Task: estimate the DD-PBE0 on r2SCAN geometries result for Al_i in amorphous Y2Si2O7 (mean over cells' lowest sites) (remark: not checked against measurements; a learned potential made the glass; a charge between them is left out, as it didn't stay on the guest).
Answer: transition level above valence band (+3/+1) 5.15 eV

Q: What does r2SCAN+rVV10 + spin-orbit coupling give for zirconium atom replacing tungsten in a free-standing 2H-WS2 monolayer (remark: depends on the cell's size; such values missed their lab check)?
A: The transition level above valence band (+1/0) is -0.23 eV, the transition level below conduction band (+1/0) is 1.94 eV and the transition level relative to the vacuum level (+1/0) is -5.95 eV.

Q: What does r2SCAN+rVV10 give for copper atom replacing sulfur in a free-standing 2H-MoS2 monolayer (remark: such values missed their lab check)?
A: The transition level above valence band (+1/0) is 0.53 eV, the transition level below conduction band (+1/0) is 1.24 eV, the transition level relative to the vacuum level (+1/0) is -5.63 eV, the transition level above valence band (0/-1) is 1.50 eV, the transition level below conduction band (0/-1) is 0.27 eV and the transition level relative to the vacuum level (0/-1) is -4.66 eV.

Task: estimate the G0W0 from r2SCAN + r2SCAN relaxation energies result for interstitial Ag in beta-Ga2O3 (C2/m) (remark: a lower state may be missing; less sure for a partly filled d or f shell; an unsure finite-size correction; the host's gap may be too narrow; not converged with the cell's size; not checked against measurements).
Answer: transition level above valence band (+3/+2) 0.76 eV